Calculated properties

1. foordite SnNb<sub>2</sub>O<sub>6</sub>: r2SCAN+D3(BJ) static dielectric constant 85.6
2. AgVF6 (space group C2/m), -1% uniaxial strain along [010]: DFT-PBEsol (remark: doubtful) static dielectric constant 8.0
3. Lu<sub>2</sub>BiSbO<sub>6</sub> (space group R3), (0001) in-plane biaxial strain of +0.5%: DFT-PBEsol static dielectric constant 15.0
4. ordered CaS<sub>0.5</sub>Se<sub>0.5</sub> (space group R-3m), (0001) plane strained biaxially by +1.5%, remaining dimensions unchanged: DFT-PBEsol static dielectric constant 12.6
5. K<sub>3</sub>WO<sub>3</sub>F<sub>3</sub> (space group R3): DFT-PBEsol static dielectric constant 7.0
6. Sr2PtH4 (space group I4/mmm): BLYP+D3(BJ)-ATM static dielectric constant 14.4
7. Cs<sub>3</sub>H<sub>2</sub>F (space group Immm), (001) plane strained biaxially by +1.5%, remaining dimensions unchanged: DFT (r2SCAN) static dielectric constant 10.2
8. Rb<sub>4</sub>I<sub>3</sub>BrF<sub>4</sub> (space group Amm2): DFT-PBEsol static dielectric constant 9.3
9. NaC<sub>2</sub>O<sub>2</sub> (space group C2/m): DFT (r2SCAN) static dielectric constant 5.6
10. BaMgTe<sub>2</sub> (space group R-3m): DFT-PBEsol static dielectric constant 17.1
11. rhombohedral perovskite KNbO<sub>3</sub>, (11-20) plane strained biaxially by +2%, remaining dimensions unchanged: r2SCAN+D3(BJ) static dielectric constant 25.2 [measured: unstrained KNbO3 (perovskite, Amm2): static permittivity = 700 (298 K)]
12. ScSnIO<sub>6</sub> (space group P312): DFT-PBEsol (remark: doubtful) static dielectric constant 33.5